crystal, symmetry, method, mean atomic volume [Å³ per atom]
CuGa2AsSeS, C2221, HISS, 21